First-principles data

r2SCAN predicts that Ti3Mn2Al3 (space group Immm) has an electronic DOS at the Fermi energy of 0.60 per eV per atom.
r2SCAN gives Mg2CuAl (space group P4mm) an interband ε2 at 0.5 eV of 61, an interband ε2 at 0.75 eV of 56, an interband ε2 at 1 eV of 54, an interband ε2 at 1.25 eV of 48, an interband ε2 at 1.5 eV of 31 and an interband ε2 at 2 eV of 19.
r2SCAN gives MgNbZnIn (space group Pmmm) a formation enthalpy of -0.10 eV/atom.
r2SCAN predicts that Sc2Co3Si5 (space group C2/c) has an elastic constant C46 of -12.6 GPa.
r2SCAN gives Mn2Rh5ZnB2 (space group P4/mbm) a nearest-neighbour bond length d(Rh–B) of 2.12 angstrom, a nearest-neighbour bond length d(Rh–Zn) of 2.55 angstrom and a nearest-neighbour bond length d(Mn–B) of 2.56 angstrom.
r2SCAN predicts that Sr2AlTaO6 (space group P4/mmm) has a calculated minimum direct band gap with spin-orbit coupling of 2.08 eV.
r2SCAN gives Y3AlN (space group Cmcm) a Vzz at the Al nucleus of 3.08 ×10²¹ V/m², a quadrupole asymmetry parameter for aluminum of 0.25, an Al NQCC (absolute value) of 10.9 MHz, a highest nuclear quadrupole resonance frequency of aluminum of 3.23 MHz, a Vzz at the N nucleus of -0.21 ×10²¹ V/m² and a quadrupole asymmetry parameter for nitrogen of 0.18.
r²SCAN+rVV10 predicts that Na3Bi2CrSe6 (space group C2/m) has a calculated minimum direct band gap of 1.11 eV and a calculated band-gap energy (incl. SOC) of 0.95 eV.